DFT results

When the dissociation of adsorbed CH3CH(CH3)OH into adsorbed CH3CH(CH3)O and H on F-precovered Mo(110) (10.7 F atoms per nm²) (cell cross-section 1.12 nm^2) is calculated with rev-vdW-DF2 (remark: the layer has a lower arrangement that the search missed; the barrier may be too high, as the path starts above the reactants' lowest state), the O-H bond length in the transition state (breaking bond) is 1.24 Å, the magnitude of the TS imaginary frequency with the slab atoms held fixed is 1278 cm^-1, the net Bader charge on the adsorbate in the activated complex is -0.24 e and the ZPE correction to Ea,fwd is -0.19 eV.